First-principles data

r2SCAN+SOC run on YCuSnSe2S (Cmcm) finished: n_i at 900 K = 4e+16 per cm³
HSE06+SOC run on rock-salt ScSb (Fm-3m, no. 225) finished: n_i at room temperature = 6.3e+20 per cm³, n_i at 600 K = 6.5e+20 per cm³, n_i at 900 K = 6.8e+20 per cm³
HSE06+SOC run on BiMgO3 (Pnma, no. 62) finished: n_i at room temperature = 2.3e+20 per cm³, n_i at 600 K = 4.4e+20 per cm³, n_i at 900 K = 7.1e+20 per cm³
r2SCAN+SOC run on ZnTe (P63mc, no. 186) finished: n_i at 900 K = 8.1e+14 per cm³
HSE06+SOC run on Ti2Ni2AlSb (I-42d, no. 122) finished: n_i at 600 K = 1.9e+17 per cm³, n_i at 900 K = 4.9e+18 per cm³
r2SCAN+SOC run on Ba3CrN3 (P63/m, no. 176) (remark: The undoped crystal's own electrons and holes change the coefficient by 10 μV/K or more up to 10²⁰ per cm³ at 300 K, up to 10²¹ at 600 K and up to 10²¹ at 900 K, and the second set's often at heavier doping and lower temperature too. Those values, of which some even have their sign reversed, hang on the overlap, and on giving electrons and holes the same relaxation time. r2SCAN can close a real gap. HSE06 gives these bands no gap) finished: n_i at room temperature = 1.4e+20 per cm³, n_i at 600 K = 2.2e+20 per cm³, n_i at 900 K = 3.1e+20 per cm³
HSE06+SOC run on Ca3Pb (Pm-3m, no. 221) finished: n_i at room temperature = 8.2e+19 per cm³, n_i at 600 K = 1.2e+20 per cm³, n_i at 900 K = 1.9e+20 per cm³
r2SCAN+SOC run on SiTe2 (P21/c, no. 14) (remark: The undoped crystal's own electrons and holes change the coefficient by 10 μV/K or more up to 10¹⁸ per cm³ at 900 K, and the second set's often at heavier doping and lower temperature too. Those values hang on the gap, and on giving electrons and holes the same relaxation time. r2SCAN usually makes a gap too narrow. HSE06 gives these bands a gap of 1.17 eV) finished: n_i at 600 K = 1.8e+16 per cm³, n_i at 900 K = 5.8e+17 per cm³
HSE06+SOC run on MoAl5 (P6322, no. 182) finished: n_i at room temperature = 2.7e+21 per cm³, n_i at 600 K = 2.8e+21 per cm³, n_i at 900 K = 2.8e+21 per cm³
r2SCAN+SOC run on CuAu-ordered Ga2SbAs (P-4m2) (remark: The undoped crystal's own electrons and holes change the coefficient by 10 μV/K or more up to 10¹⁹ per cm³ at 600 K and up to 10¹⁹ at 900 K, and the second set's often at heavier doping and lower temperature too. Those values, of which some even have their sign reversed, hang on the gap, and on giving electrons and holes the same relaxation time. r2SCAN usually makes a gap too narrow. HSE06 gives these bands a gap of 0.47 eV) finished: n_i at room temperature = 3.7e+16 per cm³, n_i at 600 K = 1e+18 per cm³, n_i at 900 K = 5e+18 per cm³
HSE06+SOC run on Au7P10I (P-31m) finished: n_i at 600 K = 2.8e+16 per cm³, n_i at 900 K = 7.2e+17 per cm³
r2SCAN+SOC run on Sr2WN3 (P-1, no. 2) (remark: The undoped crystal's own electrons and holes change the coefficient by 10 μV/K or more up to 10¹⁹ per cm³ at 900 K, and the second set's often at heavier doping and lower temperature too. Those values, of which some even have their sign reversed, hang on the gap, and on giving electrons and holes the same relaxation time. r2SCAN usually makes a gap too narrow. HSE06 gives these bands a gap of 1.71 eV) finished: n_i at 600 K = 5.8e+15 per cm³, n_i at 900 K = 4.3e+17 per cm³
r2SCAN+SOC run on ordered CdTe0.25Se0.5S0.25 (I-42m, no. 121) (remark: The undoped crystal's own electrons and holes change the coefficient by 10 μV/K or more up to 10¹⁸ per cm³ at 900 K, and the second set's often at heavier doping and lower temperature too. Those values hang on the gap, and on giving electrons and holes the same relaxation time. r2SCAN usually makes a gap too narrow. HSE06 gives these bands a gap of 1.43 eV) finished: n_i at 600 K = 7.6e+14 per cm³, n_i at 900 K = 4.3e+16 per cm³
r2SCAN+SOC run on InGaO2 (R-3m) (remark: The undoped crystal's own electrons and holes change the coefficient by 10 μV/K or more up to 10¹⁹ per cm³ at 300 K, up to 10²⁰ at 600 K and up to 10²⁰ at 900 K, and the second set's often at heavier doping and lower temperature too. Those values hang on the overlap, and on giving electrons and holes the same relaxation time. r2SCAN can close a real gap. HSE06 gives these bands a gap of 0.05 eV) finished: n_i at room temperature = 2.6e+19 per cm³, n_i at 600 K = 4.3e+19 per cm³, n_i at 900 K = 6.7e+19 per cm³
r2SCAN+SOC run on Ag2MgSnS4 (P-42m) (remark: The undoped crystal's own electrons and holes change the coefficient by 10 μV/K or more up to 10¹⁹ per cm³ at 900 K, and the second set's often at heavier doping and lower temperature too. Those values hang on the gap, and on giving electrons and holes the same relaxation time. r2SCAN usually makes a gap too narrow. HSE06 gives these bands a gap of 1.58 eV) finished: n_i at 600 K = 6.8e+15 per cm³, n_i at 900 K = 3.2e+17 per cm³
r2SCAN+SOC run on GeSbS (Pnna, no. 52) finished: n_i at 900 K = 1.3e+16 per cm³
HSE06+SOC run on cubic Cu3N finished: n_i at 600 K = 2.6e+16 per cm³, n_i at 900 K = 7.1e+17 per cm³
HSE06+SOC run on Sn3Se2S2 (C2/m, no. 12) finished: n_i at 600 K = 7.2e+15 per cm³, n_i at 900 K = 2.7e+17 per cm³
r2SCAN+SOC run on AuInTe2 (I-42m, no. 121) finished: n_i at 900 K = 2.9e+16 per cm³
r2SCAN+SOC run on ordered ZnGe0.5Si0.5P2 (I-4, no. 82) finished: n_i at 900 K = 1.5e+16 per cm³
r2SCAN+SOC run on TiPdSi (Pnma, no. 62) (remark: The undoped crystal's own electrons and holes change the coefficient by 10 μV/K or more up to 10²¹ per cm³ at 300 K, up to 10²¹ at 600 K and up to 10²¹ at 900 K, and the second set's often at heavier doping and lower temperature too. Those values hang on the overlap, and on giving electrons and holes the same relaxation time. HSE06 gives these bands no gap) finished: n_i at room temperature = 2e+20 per cm³, n_i at 600 K = 3.9e+20 per cm³, n_i at 900 K = 7.3e+20 per cm³
r2SCAN+SOC run on Ba2Bi2S5 (C2/m, no. 12) (remark: The undoped crystal's own electrons and holes change the coefficient by 10 μV/K or more up to 10¹⁸ per cm³ at 900 K, and the second set's often at heavier doping and lower temperature too. Those values hang on the gap, and on giving electrons and holes the same relaxation time. r2SCAN usually makes a gap too narrow. HSE06 gives these bands a gap of 1.28 eV) finished: n_i at 600 K = 3.6e+15 per cm³, n_i at 900 K = 2.6e+17 per cm³
r2SCAN+SOC run on CaYCuSeS2 (Cmcm, no. 63) finished: n_i at 900 K = 2.4e+16 per cm³
r2SCAN+SOC run on PdSe6Br2 (P-1, no. 2) (remark: The undoped crystal's own electrons and holes change the coefficient by 10 μV/K or more up to 10¹⁹ per cm³ at 900 K, and the second set's often at heavier doping and lower temperature too. Those values hang on the gap, and on giving electrons and holes the same relaxation time. r2SCAN usually makes a gap too narrow. HSE06 gives these bands a gap of 1.60 eV) finished: n_i at 600 K = 3.6e+16 per cm³, n_i at 900 K = 1.4e+18 per cm³